r2SCAN+rVV10 run on Cs2InBr5 in I4mm finished: me* in the ab plane = 0.46 m_0, electron effective mass along the c axis = 0.68 m_0
r2SCAN+rVV10 run on C₂₀H₃₀N₄O₁₀ in #2 finished: distance to the convex hull = 131 meV per atom, E_coh = 4.70 eV atom⁻¹, density ρ = 1.50 g cm⁻³
HSE06 run on caesium hexafluorobromate (CsBrF₆) in #148 finished: calculated smallest valence-to-conduction band separation at the same k-point = 5.26 eV, calculated band gap including spin-orbit coupling = 5.03 eV, calculated minimum direct band gap with spin-orbit coupling = 5.03 eV
HSE06 run on CsAgSnBr₆ in #149 finished: calculated smallest valence-to-conduction band separation at the same k-point = 2.37 eV, calculated band gap including spin-orbit coupling = 2.30 eV, calculated minimum direct band gap with spin-orbit coupling = 2.32 eV
r²SCAN run on PuNi3-type ThFe3 in R-3m finished: distance between nearest iron atoms = 2.52 Å, nearest-neighbour bond length d(Th–Fe) = 3.00 Å
r2SCAN shifted to the HSE06 gap run on TlS₂IO₈ in #12 finished: refractive index at 589 nm nearly parallel to a* = 1.63, index of refraction along b at a wavelength of 589 nm = 1.94, index of refraction at 589 nm for light polarized 5° from the c-axis = 1.97
r²SCAN run on Y2NiPt3Si4 in P-4m2 finished: atomic volume = 16.6 Å^3/atom
r2SCAN+U run on FrCoF6 in P-1 finished: E_form = -1.96 eV atom⁻¹
r²SCAN run on La₂Pt₃InSi₄ in #115 finished: R(450 nm) = 47 %, R(550 nm) = 45 %, R(633 nm) = 45 %, R(650 nm) = 45 %
r2SCAN+U+rVV10 run on potassium hexachlorotungstate(V) (KWCl₆) in #15 finished: W-site μ_spin magnitude (incl. SOC) = 0.62 Bohr magnetons
r2SCAN+rVV10 run on C₂₄H₂₈Nd₂O₂₆ in #2 (remark: 4f levels left out) finished: dE_g/dP = -39.7 meV/GPa, calculated band-gap deformation potential dE_g/d ln V = 0.92 eV, calculated direct band gap deformation potential ∂Eg,dir/∂ln V = 0.70 eV, incompressibility K = 23.3 GPa
r²SCAN run on KEuCu₂F₈ in #97 finished: nearest-neighbour bond length d(Cu–F) = 1.88 Å, nearest-neighbour bond length d(Eu–F) = 2.34 Å, nearest-neighbour bond length d(K–F) = 2.62 Å